Simulation summary

| formula | space group | case | functional | remark | result |
|---|---|---|---|---|---|
| gas-phase ligand-exchange intermediate (reactants MoF5 + AlCl3, products MoClF4 + AlCl2F) | - | doublet, with both the old and the new bonds | ωB97X-V | - | molybdenum–fluorine distance for the bond that the reaction cleaves 2.11 Å; Mo-F MBO (bond broken on reaction) 0.34; aluminum–chlorine distance for the bond that the reaction cleaves 2.28 Å; Al-Cl MBO (bond broken on reaction) 0.65; r(Mo–Cl) for the bond made in the reaction 2.51 Å; MBO(Mo–Cl) for the bond formed during the reaction 0.66 |
| 4H-carborundum | P6_3mc | Mo_{Si}, most stable geometry for each charge state | DD-r2SCAN | not checked against measurements | lowest of the three principal elastic dipole components, charge +2, Fermi level pinned to the VBM (positive = lattice dilation) 0.6 eV; middle eigenvalue of the elastic dipole tensor, charge state +2, EF at the valence band maximum (positive for lattice expansion) 11.1 eV; maximum eigenvalue of the elastic dipole tensor Pij for q = +2 and EF = E_VBM (positive = expansive) 11.1 eV |